DFT results

reaction Rh(acac)(cod)* → Rh(cyclo[CH2CH2CHCHCH2CHCHCH])(acac)* + H* on Rh(211) precovered with 7.9 O per nm², 1.78 nm² cell, acac: acetylacetonate, cod: 1,5-cyclooctadiene by harmonic transition-state theory on r2SCAN+rVV10//rev-vdW-DF2 (remark: the same calculation in rev-vdW-DF2 missed its lab check on clean surfaces' barriers; the surface itself rearranges; the barrier may be too high, as the path starts above the reactants' lowest state; the slab's lower magnetic state isn't used; may be too fast, as any rise to the separated fragments isn't counted) -> log10 of the forward rate constant in s⁻¹ at 200 °C 1.5, log10 of the forward rate constant in s⁻¹ at 300 °C 3.5, log10 of the forward rate constant in s⁻¹ at 400 °C 4.9